Simulation summary

At the r²SCAN+rVV10 level, polar orthorhombic (Pca21) HfO2 with Al on 3.12% of the cation sites and H on 1.56% of the anion sites (stress-free, one quasi-random Hf31AlO63H cell, single domain, axis 1 the long one and 3 along the polarization as counted from fluorite) (remark: not checked against measurements) shows an elastic stiffness constant C$_{11}$ of 392 GPa, an elastic stiffness constant C$_{22}$ of 408 GPa, an elastic stiffness constant C$_{33}$ of 397 GPa, an elastic stiffness constant C$_{23}$ of 132 GPa, an elastic stiffness constant C$_{13}$ of 115 GPa and an elastic stiffness constant C$_{12}$ of 150 GPa.